With r2SCAN molecular dynamics, we obtain for the recoil ejection of O from the surface of clean Al(110) + 26.7 O/nm² (O knocked outward at 0° to the surface normal, no atom higher, 2 O-Al bonds to the substrate, 0.90 nm² supercell at 0 K) (remark: this method missed its lab check on differences between elements' cohesive energies) a minimum recoil energy for ejection of 10.3 eV and a recoil threshold energy normalised by the frozen-atom removal energy of 1.15.

Calculations on Sn on Ga's site next to a vacancy of Zn in InGaZnO4 (P2/m) (with its cations ordered, net spin 1 μB at charge +2 and 0 μB at charge +1) with r2SCAN meta-GGA (remark: one charge is never the lowest (negative U); such energies were too low in their lab check) yield a vertical emission energy for radiative electron capture at charge state +2 of 0.39 eV and a vertical valence-band-to-defect transition energy, initial charge +2 of 1.40 eV.

With r2SCAN molecular dynamics, we obtain for one impact of a neutral 15 eV Ar atom on Cl-covered Si0.5Ge0.5(100)(2×1) (two Cl per dimer, one on each atom) (normal incidence aimed 0.53 Å from Cl and 1.22 Å from Ge, the first 2.0 Å above the top and the second at the top, slab at 0 K) (remark: not checked against measurements; one trajectory, not a mean) a KE of reflected Ar of 3.56 eV, an E_f/Ei of the scattered Ar of 23.8 %, a θf (scattered Ar, from normal) of 50 ° and an angle through which the reflected Ar projectile is deflected from its original direction of 130 °.

With r2SCAN meta-GGA, we obtain for germanium dangling bond with two Ge neighbors and one O neighbor, near the interface between Ge(001) and HfO2 (0.4 Å into the Ge from interface 2, the lower (001) face of Ge against HfO2, total charge 0, reaction: Ge-H + H′2 → Ge-H′ + HH′) (remark: one path at one site in one model; an end point may not be fully relaxed; not checked against measurements) a final-state energy relative to the isolated neutral passivated site and gas-phase H2 of 0.55 eV.

Calculations on an N atom (bonded to 2 C and Mo, and to Mo of the surface; one of 3 alike) of intact adsorbed Mo(NMe2)4 on uncovered (110) face of molybdenum (θ = 0.89 nm⁻²) with PBEsol ΔSCF on r2SCAN+rVV10 geometries (remark: its lab check passed, but had no case like this; partly dissociated, with a bond stretched by over 18%) yield a N 1s core-level binding energy (CLBE, Fermi-level reference, aligned to one measured peak) of 398.67 eV.

Calculations on a bilayer of GaSe-type In2SSe (S-In-In-Se from the bottom) on InSe sliding from AbbA BaaB to AbbA CbbC stacking (stacking listed bottom to top, anions in uppercase, layers strained to a common in-plane lattice constant) with r2SCAN+rVV10 (remark: not checked against measurements) yield a lattice parameter a of 3.966 Å, an isotropic in-plane strain imposed on the InSe layer of -0.97 %, a biaxial strain of the GaSe-type In2SSe (S-In-In-Se from the bottom) layer of 0.93 %, a magnitude of the electrostatic potential step across a lone GaSe-type In2SSe layer on this lattice of 0.169 V, a change in electrostatic potential difference across the slab (vacuum above minus vacuum below) of 24.3 mV and a switchable 2D sheet polarization (half the size of the change in dipole per area normal to the plane) of 0.108 pC/m.

With transition-state theory with Eckart tunneling on r2SCAN-D4//ωB97X-D3(BJ), we obtain for vapor-phase H2S addition to RuOF4 producing Ru(OH)(SH)F4 (remark: not checked against measurements; spin-contaminated; needs a change of spin, so may be far slower; another path, which needs no crossing of spins, may set the rate; a far lower saddle may exist; may be far slower at low pressure) a log10 of the high-pressure-limit rate constant (cm³ molecule⁻¹ s⁻¹) for the triplet pathway at 100 °C of -19.3, a log10 of the high-pressure-limit rate constant (cm³ molecule⁻¹ s⁻¹) for the triplet pathway at 200 °C of -18.0, a log10 of the high-pressure-limit rate constant (cm³ molecule⁻¹ s⁻¹) for the triplet pathway at 300 °C of -17.0 and a log10 of the high-pressure-limit rate constant (cm³ molecule⁻¹ s⁻¹) for the triplet pathway at 400 °C of -16.2.

With ωB97M-V//ωB97X-D3(BJ), we obtain for the gas-phase dissociative ionization e⁻ + RhCp(CO)(thf) → Rh(CO)(thf)⁺ + Cp + 2 e⁻ (thf: tetrahydrofuran) (remark: not checked against measurements; a ground state's spin is unsure) a 0 K thermochemical limit for the reaction of 9.40 eV.